Calculated properties

When MgIrB [P6222] is calculated with r²SCAN, the average Bader volume of Mg is 5.4 Å^3, the average Bader volume of Ir is 23.8 Å^3 and the average Bader volume of B is 8.6 Å^3. We ran r²SCAN on MgCoNi14 [Amm2] and found that its heat of formation is 0.03 eV/atom. We ran r2SCAN+rVV10 on trigonal Cd2EuSb2 [P-3m1] and found that its solar absorptance αs (opaque) is 60 %, its daylight transmittance of a 10 nm film is 27 %, its hyperbolic bandwidth is 0.00 eV and its mean imaginary part of the interband dielectric function from 800 to 2500 nm is 6.2. When monoclinic CuPd6Sb2 [C2/m] is calculated with r²SCAN, the R(450 nm) is 47 %, the R(550 nm) is 50 %, the R(633 nm) is 56 % and the R(650 nm) is 58 %. When monoclinic PdSc2Si3 [Cm] is calculated with r²SCAN, the R(450 nm) is 52 %, the R(550 nm) is 52 %, the R(633 nm) is 53 % and the R(650 nm) is 54 %. When rhombohedral ZnPdNiSr [R3m] is calculated with r²SCAN, the average Bader volume of Sr is 20.8 Å^3, the average Bader volume of Ni is 19.0 Å^3, the average Bader volume of Pd is 24.6 Å^3 and the average Bader volume of Zn is 18.3 Å^3. When BaPb3Cl8 [I4/mmm] is calculated with r2SCAN+rVV10, the electron band mass is 0.46 m₀. We ran r2SCAN+rVV10 on tetragonal GdCeO2Br2 [P4mm] and found that its volume magnetization μ0M is 0.57 T. When Sr2Pd3Bi2 [C2/m] is calculated with r2SCAN+rVV10, the heat of formation is -0.65 eV/atom. We ran r²SCAN on orthorhombic RuMo5Nb6 [Immm] and found that its number of electrons in occupied 4d states per Nb atom is 4.1, its band center ε_4d − EF of occupied Nb states is -2.32 eV, its number of electrons in occupied 4d states per Mo atom is 5.3, its band center ε_4d − EF of occupied Mo states is -2.11 eV, its number of electrons in occupied 4d states per Ru atom is 7.2 and its band center ε_4d − EF of occupied Ru states is -2.84 eV. When tetragonal TiMgSc [P4/nmm] is calculated with r²SCAN, the volume per atom is 21.5 Å³/atom. When monoclinic Tl3SBr [C2/m] is calculated with r2SCAN+rVV10, the average Bader volume of Tl is 30.6 Å^3, the average Bader volume of S is 27.9 Å^3 and the average Bader volume of Br is 36.8 Å^3. We ran r²SCAN on orthorhombic Y6GeS4 [Cmcm] and found that its band center ε_3p − EF of occupied S states is -5.44 eV. We ran r²SCAN on orthorhombic Pd2RhFe3 [Cmmm] and found that its resistivity × MFP, worst axis is 11.0 ×10⁻¹⁶ Ω m² and its current spin polarization is 42 %. We ran r2SCAN+rVV10 on orthorhombic C7H10S2 [Fdd2] and found that its calculated Eg is 3.70 eV. When trigonal VCdNaCl6 [P-31c] is calculated with r2SCAN+U+rVV10, the heat of formation is -1.57 eV/atom. We ran HSE06 on triclinic C5H11F3N2 [P-1] and found that its calculated Eg is 5.89 eV. When Ba2ScO3F [P4/nmm] is calculated with r2SCAN shifted to the HSE06 gap, the ordinary refractive index at 589 nm is 1.90 and the refractive index n in the crystallographic c direction at λ = 589 nm is 1.91. We ran r²SCAN on orthorhombic GaAu2 [Cmc21] and found that its minimum Au–Ga interatomic distance is 2.61 angstrom. When hexagonal Zn [P63/mmc] is calculated with r²SCAN, the bare conduction-electron plasma energy Ep is 8.87 eV, the lowest of the three principal unscreened plasma energies is 8.20 eV, the lowest plasmon energy is 12.14 eV, the quasi-static Q_LSPR (−ε1/ε2) at 633 nm is 0.32, the solar absorptance αs (opaque) is 22 % and the daylight transmittance of a 10 nm film is 6 %. We ran r2SCAN+rVV10 shifted to the HSE06 gap on triclinic C15H15N3OS [P-1] and found that its refractive index in the long-wavelength limit is 1.91, its ion-clamped dielectric constant is 3.65, its real part of the complex refractive index at 589 nm is 2.02, its zero-frequency electronic birefringence Δn(0) is 0.505, its Δn at 589 nm is 0.649 and its reciprocal dispersive power is 9.9. When monoclinic NiTe2Se2 [C2/m] is calculated with r2SCAN+rVV10, the Ni 3d PDOS at EF (states/eV/Ni atom) is 0.60, the Te 5s PDOS at EF (states/eV/Te atom) is 0.027, the Te 5p PDOS at EF (states/eV/Te atom) is 0.39 and the Se 4p PDOS at EF (states/eV/Se atom) is 0.29. When Ba2SrPbS4 [Imma] is calculated with r2SCAN+rVV10, the ⟨q_Bader⟩(Ba) is 1.45 e, the ⟨q_Bader⟩(Sr) is 1.53 e, the ⟨q_Bader⟩(Pb) is 1.05 e and the ⟨q_Bader⟩(S) is -1.37 e. When cubic AlPtIrMg [F-43m] is calculated with r²SCAN, the ⟨q_Bader⟩(Mg) is 1.63 e, the ⟨q_Bader⟩(Ir) is -1.96 e, the ⟨q_Bader⟩(Pt) is -1.84 e and the ⟨q_Bader⟩(Al) is 2.17 e. We ran r²SCAN on hexagonal SnAl5Ba5 [P-6m2] and found that its Ba 5d PDOS at EF (states/eV/Ba atom) is 0.28, its Al 3p PDOS at EF (states/eV/Al atom) is 0.31, its Sn 5s PDOS at EF (states/eV/Sn atom) is 0.003 and its Sn 5p PDOS at EF (states/eV/Sn atom) is 0.30. We ran r²SCAN on orthorhombic AlRu3La3 [Cmcm] and found that its real part of the relative permittivity at 633 nm is 2.3 and its imaginary part of the dielectric function at 633 nm is 28. We ran r²SCAN on orthorhombic In2PtBa [Cmcm] and found that its R(450 nm) is 49 %, its R(550 nm) is 51 %, its R(633 nm) is 54 % and its R(650 nm) is 55 %. We ran r²SCAN on CaLaIr4 [F-43m] and found that its average Bader volume of Ca is 12.1 Å^3, its average Bader volume of La is 18.9 Å^3 and its average Bader volume of Ir is 20.0 Å^3. When orthorhombic Al4AgBa3 [Pmmn] is calculated with r²SCAN, the ρ_calc is 4.07 g/cm3. When tetragonal Ga8RuU2 [P4/mmm] is calculated with r²SCAN, the R(450 nm) is 55 %, the R(550 nm) is 55 %, the R(633 nm) is 55 % and the R(650 nm) is 55 %. We ran r²SCAN on TaMoCo4 [P-3m1] and found that its volume per atom is 12.6 Å³/atom. We ran r2SCAN+rVV10 on monoclinic SnAuAsTe3 [P21/m] and found that its calculated direct band gap with SOC is 0.51 eV.